formula  space group  system  method  remark  result  measured
orthorhombic Cu<sub>2</sub>SCl  Pmn2<sub>1</sub>  (010) face  DFT-r2SCAN  -  work function 5.8 eV  -
tetragonal silver copper iodide Ag<sub>4</sub>CuI<sub>5</sub>  P4/n  -  r²SCAN+rVV10  -  lowest frequency by r2SCAN with dispersion forces among the optical phonons at the zone's centre and the waves that double the cell -22 cm⁻¹  -
rock-salt zirconium carbide  -  -  DFT-r2SCAN  -  shear modulus 172 GPa; Young's modulus 413 GPa  shear modulus = 178 GPa (B1, 300 K), Young's modulus = 400 GPa (B1)
hexagonal CsBa<sub>5</sub>Ta<sub>4</sub>Nb<sub>2</sub>O<sub>18</sub>  P-6m2  -  DFT-r2SCAN  -  density 7.84 g/cm³; energy above competing phases 81 meV/atom; cohesive energy 6.60 eV/atom; states at Fermi level 0.17 per eV per atom  -
rhombohedral cesium lanthanum sulfide CsLaS<sub>2</sub>  R-3m  -  r²SCAN+rVV10  -  shear modulus 23 GPa; Young's modulus 58 GPa  -
hexagonal nickel palladium silicide NiPdSi  P-62m  -  DFT-r2SCAN  -  bulk modulus 205 GPa  -
Ba3Al2Bi4  C2/c  -  DFT-HSE06  -  calculated least direct gap 0.80 eV; density 6.27 g/cm³; energy above competing phases 19 meV/atom  -
cubic molybdenum manganese gallium nitride Mo<sub>3</sub>Mn<sub>2</sub>GaN  Fd-3m  -  revTPSS  the magnetic order is undecided  largest atomic moment 1.70 μB; magnetisation 0.46 T; size of the spin polarisation at Fermi level 20 %  -